crystal, symmetry, system, method, result
LaPdSi, #187, -, GGA-PBEsol, lowest ω_opt(Γ) (< 0 if imaginary) 94.16 cm⁻¹
AuAsO2, P21/m, "+1.6% biaxial strain in the (001) plane, other dimensions held", GGA-PBEsol, "lowest ω_opt(Γ) (< 0 if imaginary) 28.75 cm⁻¹; average electronic part of the relative permittivity 7.735; n_avg (long-wavelength limit, mean over directions) 2.781"
ordered BaS0.5Te0.5, #160, -, GGA-PBEsol, lowest ω_opt(Γ) (< 0 if imaginary) 69.52 cm⁻¹; mean phonon thermal conductivity κ_ph at a temperature of 300 K 2.436 W m⁻¹ K⁻¹; lattice thermal conductivity perpendicular to the c axis at room temperature 2.316 W m⁻¹ K⁻¹; lattice thermal conductivity in the c direction at room temperature 2.676 W m⁻¹ K⁻¹; average lattice thermal conductivity of the isotopically pure crystal at room temperature 2.458 W m⁻¹ K⁻¹
ZnNbF6, #149, -, PET-OMAD-S (machine-learned potential), lowest ω_opt(Γ) (< 0 if imaginary) 102.5 cm⁻¹
Li3Pb, #225, external pressure of 3 GPa, PET-OMAD-S (machine-learned potential), lowest ω_opt(Γ) (< 0 if imaginary) 218.0 cm⁻¹
MnAu5, Cmmm, -, r²SCAN, lowest ω_opt(Γ) (< 0 if imaginary) 56.38 cm⁻¹
half-Heusler TiRhBi, -, -, PET-OMat-S (machine-learned potential), lowest ω_opt(Γ) (< 0 if imaginary) 171.5 cm⁻¹; mean phonon thermal conductivity κ_ph at a temperature of 300 K 11.88 W m⁻¹ K⁻¹; average lattice thermal conductivity of the isotopically pure crystal at room temperature 11.98 W m⁻¹ K⁻¹
Mg2ScPd3, #123, "+3% strain along the [110] axis, no transverse cell relaxation", GGA-PBEsol, lowest ω_opt(Γ) (< 0 if imaginary) 81.45 cm⁻¹